{"compound": "dibarium ferrite", "space_group": "No. 74", "method": "r2SCAN+U", "average Bader charge of Ba [e]": 1.55, "average Bader charge of Fe [e]": 1.78, "average Bader charge of O [e]": -1.33}
{"compound": "NaBiH2F8", "space_group": "No. 2", "method": "r2SCAN+rVV10", "electron effective mass along the c axis [m₀]": 2.2, "effective mass of electrons in the plane perpendicular to that direction [m₀]": 1.4}
{"compound": "MnPd2Pt", "space_group": "No. 123", "method": "DFT-r2SCAN", "E_f [eV/atom]": -0.4}
{"compound": "KNF5", "space_group": "C2/m", "method": "r2SCAN+rVV10 shifted to the HSE06 gap", "long-wavelength refractive index": 1.44, "ε_inf": 2.07, "real part of the complex refractive index at 589 nm": 1.46, "birefringence Δn at long wavelengths": 0.268, "birefringence at a wavelength of 589 nm": 0.304, "Abbe no.": 32}
{"compound": "AgGa2Te4", "space_group": "P-42m", "method": "r2SCAN+rVV10", "real part of the dielectric function at 633 nm": 6.7, "imaginary permittivity ε″ at 633 nm": 2.9}
{"compound": "CaCu3O4", "space_group": "No. 65", "method": "r2SCAN+U", "Cu 3d orbital occupancy per atom": 9.2, "centre of gravity of the occupied Cu 3d states with respect to the top of the valence band [eV]": -3.98, "O 2p orbital occupancy per atom": 5.2, "centre of gravity of the occupied O 2p states with respect to the top of the valence band [eV]": -3.14}
{"compound": "Ca2Co2Ni15", "space_group": "R-3m", "method": "DFT-r2SCAN", "Ca 3d partial density of states at the Fermi level per eV per Ca atom": 0.15, "Co 3d partial density of states at the Fermi level per eV per Co atom": 1.12, "Ni 3d partial density of states at the Fermi level per eV per Ni atom": 0.87}
{"compound": "V2Co3Ga", "space_group": "Cmmm", "method": "DFT-r2SCAN", "bulk modulus [GPa]": 195}
{"compound": "LiCrUS4", "space_group": "No. 74", "method": "DFT-r2SCAN", "E_f [eV/atom]": -1.5}
{"compound": "La2PdPt3Sn4", "space_group": "No. 115", "method": "DFT-r2SCAN", "closest Pt–Sn contact distance [angstrom]": 2.62, "closest Pd–Sn contact distance [angstrom]": 2.67, "closest La–Pd contact distance [angstrom]": 3.48}
{"compound": "Zr2Rh5Ga", "space_group": "No. 55", "method": "DFT-r2SCAN", "unscreened plasma frequency [eV]": 3.20, "Fermi velocity vF (rms) [×10⁵ m/s]": 3.30, "ρ·λ [×10⁻¹⁶ Ω m²]": 17.2, "minimum plasma energy ħω_p [eV]": 2.62, "Drude plasma energy (maximum over directions) [eV]": 3.68, "resistivity × MFP along the best axis [×10⁻¹⁶ Ω m²]": 13.3}
{"compound": "Ca2Pd2Ga", "space_group": "No. 71", "method": "DFT-r2SCAN", "unscreened intraband plasma energy [eV]": 4.49, "smallest eigenvalue of the unscreened plasma frequency tensor [eV]": 2.64, "energy of the lowest plasmon mode [eV]": 7.38, "plasmonic figure of merit −ε′/ε″ at 633 nm": 0.65, "αs (opaque sample) [%]": 36, "daylight transmittance of a 10 nm film [%]": 44}
{"compound": "CrFe3", "space_group": "No. 71", "method": "DFT-r2SCAN", "E_f [eV/atom]": 0.1}
{"compound": "Ru2GaAl", "space_group": "No. 123", "method": "DFT-r2SCAN", "average Bader charge of Ru [e]": -1.28, "average Bader charge of Ga [e]": 0.49, "average Bader charge of Al [e]": 2.07}
{"compound": "Cr6NiRh5", "space_group": "Immm", "method": "DFT-r2SCAN", "V/N [Å^3/atom]": 13}
{"compound": "YScMg", "space_group": "No. 107", "method": "DFT-r2SCAN", "Vzz at the Y nucleus [×10²¹ V/m²]": -1.58, "Y quadrupolar asymmetry parameter ηQ": 0.00, "Vzz at the Sc nucleus [×10²¹ V/m²]": 0.29, "Sc quadrupolar asymmetry parameter ηQ": 0.00, "Sc quadrupolar coupling magnitude [MHz]": 1.55, "highest nuclear quadrupole resonance frequency of scandium [MHz]": 0.333}
{"compound": "HgFe2Br8", "space_group": "C2/m", "method": "r2SCAN+U+rVV10", "Weiss temperature [K]": -74}
{"compound": "C6H4N2S3", "space_group": "No. 9", "method": "r2SCAN+rVV10", "bulk modulus [GPa]": 13}
{"compound": "Tl2PbNpI8", "space_group": "No. 10", "method": "r2SCAN+U", "average atomic basin volume of thallium from Bader analysis [Å3]": 34.9, "average atomic basin volume of lead from Bader analysis [Å3]": 27.9, "average atomic basin volume of neptunium from Bader analysis [Å3]": 21.6, "average atomic basin volume of iodine from Bader analysis [Å3]": 54.0}
{"compound": "W2Fe", "space_group": "No. 140", "method": "DFT-r2SCAN", "smallest iron–iron separation d_min [angstrom]": 2.42, "closest W–Fe contact distance [angstrom]": 2.52}
{"compound": "CH7N7O4", "space_group": "No. 7", "method": "r2SCAN+rVV10", "me* (DOS) [m₀]": 11, "300 K effective density of conduction-band states NC [cm⁻³]": 8.6e+20, "energy separation to the next conduction band [eV]": 0.00, "mh [m₀]": 4.5, "effective hole mass for density of states calculations [m₀]": 11, "300 K effective density of valence-band states NV [cm⁻³]": 8.8e+20}
{"compound": "MnPaAsO6", "space_group": "No. 163", "method": "r2SCAN+U", "Weiss temperature [K]": -18}
{"compound": "BaU4O10", "space_group": "No. 139", "method": "r2SCAN+U", "C_abs/V of a small sphere in water (400–700 nm) [μm²/μm³]": 2.8, "C_abs/V of a small sphere in water (700–1350 nm) [μm²/μm³]": 3.5}
{"compound": "Mn2SnF6", "space_group": "C2/m", "method": "r2SCAN+U", "average Bader charge of Mn [e]": 1.65, "average Bader charge of Sn [e]": 1.69, "average Bader charge of F [e]": -0.83}